Within r2SCAN+rVV10, orthorhombic palladium disulfide (space group Pbca) is found to have a vdW-corrected r2SCAN phonon thermal conductivity κph in the direction of best heat conduction at 300 K of 34.4 W/(m·K).
Within r²SCAN, InAl2N3 (space group Cmc21) is found to have an ion-clamped dielectric constant (r²SCAN) of 5.06.
Within r²SCAN, a (111)-oriented Hf2GaSb3 surface (space group P-4m2) is found to have a work function Φ of 4.44 eV.
Sr2CuO2Br (space group R-3m) was studied in HSE, where its calculated smallest direct band-gap energy Eg,dir equals 4.27 eV, its D_calc equals 4.33 g/cm^3 and its decomposition energy (negative if stable) equals -50 meV per atom.
Within Meep, on r2SCAN+U with the gap of HSE06, Bi3FeO7 (space group P21) is found to have a 365 nm extinction ratio as a wire-grid polarizer of 9.2 dB and a wire-grid polarizer transmittance at 365 nm of 79 %.
Within fully quasi-harmonic phonons in HSE06 (with r2SCAN's k-mesh correction), antifluorite beryllium carbide is found to have a HSE06 fully quasi-harmonic mean linear CTE at 300 K of 6.8 ppm/°C. As measured, it has a linear thermal expansion coefficient of 10.4 10⁻⁶/K (298 to 1073 K).
Bi2Te (space group P-3m1) was studied in r2SCAN+rVV10, where its compression modulus equals 35 GPa.
Within r²SCAN, Ba7W4O19 (space group C2/m) is found to have an average electron effective mass of 1.56 m_0.
ordered Mg0.5Cd0.5O (space group R-3m) was studied in HSE, where its magnetic moment equals 0.00 μB/atom.
CaV3O8 (space group P21/m) was studied in HSE06, on the structure from r2SCAN+U, of the electrons alone, at long wavelengths, where its HSE06 refractive index equals 3.209 and its optical birefringence from the HSE06 hybrid functional equals 2.128.
Within r2SCAN+D4, Ga(NH3)2F3 (space group C2/m) is found to have a volume of 8.0 A^3/atom.
Within perturbation theory (r2SCAN), Zn2GeS4 (space group I-42m) is found to have an electronic relative permittivity εel provided to AMSET of 5.4.
Within r²SCAN, Nd3Rh3Si (space group C2/m) is found to have a compression modulus of 83 GPa.
iron(II) niobate (space group Pbcn) was studied in r²SCAN, where its D_calc equals 5.47 g/cm^3, its decomposition energy (negative if stable) equals -19 meV per atom and its cohesive energy Ec equals 6.43 eV/atom.
Hf4N3 (space group R-3m) was studied in GGA-PBEsol, where its shear modulus μ equals 135 GPa and its Young's modulus E equals 340 GPa.
Y6In2O (space group Fm-3m) was studied in r2SCAN, with independent particles, where its extinction coefficient κ of the film at a wavelength of 365 nm equals 1.70 and its optical constant n of the film at a wavelength of 365 nm equals 2.01.